Simulation summary

At the r²SCAN with semicore states level, an O atom (bonded to 2 In and 1 Zn at 1.93 to 2.27 Å) in a-InGaZnO4 at a low density of 4.75 g/cm³ (sample 1, generated by quenching, no defect introduced) (remark: such values missed their lab check; a learned potential made the glass) shows an electric quadrupole coupling constant C_Q of the O-17 nucleus of -5.01 MHz.